DFT results

crystal & symmetry & case & method & result \\
\hline
CuAu-type In$_{0.5}$Ga$_{0.5}$P & - & - & r2SCAN & K$_{0}$ 77 GPa \\
Hf2ReS3Se3 & Cm, #8 & +0.5% biaxial strain in the (001) plane & rVV10 & mean atomic volume 22.5 A^3/atom \\
Ir7Sb & Fm-3m & - & rSCAN & density of states within about 0.2 eV of the Fermi energy 0.758 states/eV per atom \\
monoclinic Rh$_{8}$AgAu & P2/m, no. 10 & - & r2SCAN & mean atomic volume 14.4 A^3/atom \\
trigonal Au$_{2}$Pt$_{7}$ & P$\bar{3}$1m, no. 162 & keeping the Ru$_{2}$Pt$_{7}$ lattice & r2SCAN & average distance from each atom to its closest neighbor 2.743 angstrom; mean distance d$_{avg}$ of the 12 nearest atoms from the Au site 2.767 angstrom \\
tetragonal Pd$_{10}$Au$_{2}$SeS & I4/mmm, no. 139 & - & M06-SX & density of states within about 0.4 eV of the Fermi energy 0.337 states/eV per atom \\
monoclinic LaScPd$_{2}$InGa & P2/m, no. 10 & - & r2SCAN & density of states within about 0.4 eV of the Fermi energy 0.647 states/eV per atom \\
Y6CuAuAl4 & I4/mmm & on the lattice of Sc6CuAuAl4 & r²SCAN+rVV10 & density of states within about 0.4 eV of the Fermi energy 0.518 states/eV per atom \\
orthorhombic TiMo$_{3}$Se$_{6}$Te$_{2}$ & Imm2, no. 44 & P = 8 GPa & vdW-DF-cx & density of states within about 0.4 eV of the Fermi energy 0.389 states/eV per atom \\
C12H6N2O2S2 & P21/c & at 6 GPa & rev-vdW-DF2 & hole effective mass (harmonic mean over directions) 1.586 m_e \\
trigonal ordered WS0.5Se0.5Te & P3m1 & - & HSE06+D3(BJ) & calculated E$_{g}$ 0.91 eV \\
tetragonal Zr$_{2}$VSb & P4/mmm, no. 123 & keeping the Zr$_{2}$NbSb lattice & WC & calculated E$_{g}$ 0.00 eV \\
B3 beryllium selenide & - & - & GLLB-SC & hole effective mass (harmonic mean over directions) 0.386 m_e \\
tetragonal Y$_{3}$Sc$_{2}$Ga$_{2}$N$_{7}$ & I4/mmm, no. 139 & - & HSE06 & calculated E$_{g}$ (direct) 1.252 eV \\
monoclinic ReMo$_{2}$PtTe$_{8}$ & P2/m, no. 10 & - & optB88-vdW & density of states within about 0.4 eV of the Fermi energy 0.923 states/eV per atom \\
V2RhCo & P4/mmm & - & SCAN & density of states within about 0.2 eV of the Fermi energy 1.123 states/eV per atom; average electron speed at the Fermi level 3.305 10⁵ m/s \\
trigonal CoCu$_{2}$ & P$\bar{3}$m1, no. 164 & biaxially strained by -1.5% in the (0001) plane & LDA & total magnetic moment per atom 0.45 Bohr magnetons per atom \\
stannite CZGS & I$\bar{4}$2m, no. 121 & - & r2SCAN & mean atomic volume 18.5 A^3/atom \\
rhombohedral Ga$_{2}$Al$_{5}$P$_{4}$As$_{3}$ & R3m, no. 160 & biaxially strained by +1.5% in the (10$\bar{1}$0) plane & PBEsol & conduction-band effective mass 0.35 m_e \\
rhombohedral LaH$_{2}$Cl & R$\bar{3}$m, no. 166 & - & r²SCAN+rVV10 & calculated E$_{g}$ 2.62 eV \\
tetragonal Cs$_{2}$RhI$_{5}$ & P4/mmm, no. 123 & - & r2SCAN & formation energy from the elements -1.16 eV per atom \\
orthorhombic Rb$_{2}$ZnPo$_{2}$ & Ibam, no. 72 & - & HSE06 & calculated E$_{g}$ 1.96 eV \\
SrZn5Se6 & C2/m & - & PET-OMat-S (machine-learned potential) & formation energy from the elements -0.66 eV per atom \\
orthorhombic ScCoZn & Imma, no. 74 & biaxially strained by +2% in the (100) plane & SevenNet-0 (machine-learned potential) & mean atomic volume 15.4 A^3/atom \\